formula	space group	system	theory	remark	result
zinc-blende SiGe	F-43m	P on Ge's site next to P on Si's site, an ordered alloy, charge +1, spin 1/2, about C3v symmetry, nucleus: Ge with 4 Si at 2.40 Å, 6.19 Å from the atom with the most spin, mean of 3 alike	HSE06 hybrid DFT	-	net spin on the atom (in its Voronoi cell) 0.017 electrons; net s spin on the atom (in its PAW sphere) 0.003 electrons; net p spin on the atom (in its PAW sphere) 0.005 electrons; net d spin on the atom (in its PAW sphere) 0.001 electrons
the gas-phase ligand exchange Cu(P(CH3)3)(acac) + SiH2Cl2 → Cu(P(CH3)3)Cl + SiH2ClOC(CH3)(CHC(CH3)(O))	-	acac: acetylacetonate	ωB97X-D3(BJ)	-	Cu-Cl distance (new bond in the first product) 2.11 Å; Cu-Cl Mayer bond order (new bond in the first product) 0.97; Hirshfeld charge on the Cu in the first product 0.21 e; Si-O distance (new bond in the second product) 1.72 Å; Si-O Mayer bond order (new bond in the second product) 1.38; Hirshfeld charge on the Si in the second product 0.35 e
hexagonal ZrB2	P6/mmm	chlorine interstitial, in 1 bar HCl + 1 bar H2, provided no compound precipitates	r2SCAN+rVV10 on rescaled r2SCAN geometries	not checked against measurements	log10 of the solubility in Cl atoms per host atom (100 °C) -166.1; log10 of the solubility in Cl atoms per host atom (400 °C) -94.5; log10 of the solubility in Cl atoms per host atom (800 °C) -61.3
Nb_Rh in RhSi(011) (structure type MnP, Si termination, depth 0.8 Å)	-	crystal axes b, a, c in order of increasing length	r2SCAN+rVV10 on rescaled rev-vdW-DF2 geometries	the same calculation in rev-vdW-DF2 missed its lab check on pure metals	substitution energy (Nb taken from solid Nb, Rh returned to solid Rh) 2.04 eV; segregation energy (from the like site 3.3 Å deep, negative if this site is favored) 0.27 eV
orthorhombic Hf0.5Zr0.5O2(100)/amorphous SiO2 stack	-	Hf atom (bonded to 6 O at 1.99 to 2.59 Å and 1 H at 2.03 Å; bonded to the added H; 0.8 Å into the orthorhombic Hf0.5Zr0.5O2 from the interface) at an O vacancy with added 2 H (charge +2; at the interface) in a stack	HSE06 ΔSCF	atoms' shifts narrowly missed their lab check; one small model of the interface; the alloy is an ordered stand-in; the frozen core made Hf's shifts 21% too large in test molecules	core-level Hf 4f binding-energy shift (relative to the same atom without the defect) 0.38 eV
cubic GaAl3P4	P-43m	potassium interstitial, ordered alloy, under the most favorable growth conditions for the defect, Δμ_K = -0.66 eV relative to the elemental phase	r2SCAN with HSE06 band edges	a lower state may be missing; not checked against measurements	formation energy with Fermi level at valence band top (charge +1) 2.93 eV; formation energy with Fermi level in mid gap 4.08 eV
alpha-Al2O3	R-3c	La on Al's site next to interstitial O, charge -1, spin 1/2, about C1 symmetry, nucleus: O with 3 Al at 1.80 to 1.99 Å and 1 O at 1.87 Å, part of the defect, 1.87 Å from the atom with the most spin	r2SCAN on HSE06 geometries	this charge is never the stable one; in a test radical the isotropic part was over 25% off the all-electron value	isotropic ¹⁷O hyperfine coupling a -87.7 MHz; axial ¹⁷O hyperfine coupling b (A∥ = a + 2b) -76.8 MHz
amorphous Ga-Zn oxide (Ga:Zn = 1:5)	-	O atom (bonded to 1 Ga and 2 Zn; 3.96 Å from the defect) at an O vacancy (charge +2; the missing O was bonded to 4 Zn; nearest metals Zn at 2.1 Å, Zn at 2.4 Å, Zn at 2.6 Å, Zn at 3.0 Å and Ga at 3.2 Å)	r2SCAN meta-GGA	not checked against measurements; a learned potential made the glass; includes a lasting rearrangement of the glass; without the cell's charged background, about 0.2 eV higher per unit of positive charge; with the core hole its sign may differ	initial-state O 1s binding-energy shift (relative to its element's mean in the defect-free film) -0.44 eV; initial-state O 1s binding-energy shift (relative to the same atom without the defect) -0.20 eV